hafnium dioxide (No. 29), interstitial Ag (Agᵢ) diffusion, path: the lowest for long-range travel along one line, charge +1 by r2SCAN (remark: a rival form or path lies close; not checked against measurements) → migration volume (positive if pressure raises the barrier) 3.0 Å³, slope of the migration barrier with tensile biaxial strain in the (001) plane -122 meV/%, slope of the migration barrier with tensile strain under uniaxial stress along [100] -97 meV/%
IGZO (No. 10), interstitial Ca (Caᵢ) diffusion, with its cations ordered, path: the lowest for long-range travel along one line, charge +2 by HSE06 (remark: a rival form or path lies close; not checked against measurements) → migration volume (positive if pressure raises the barrier) 0.3 Å³, slope of the migration barrier with tensile biaxial strain in the (001) plane -20 meV/%, slope of the migration barrier with tensile strain under uniaxial stress along [100] 3 meV/%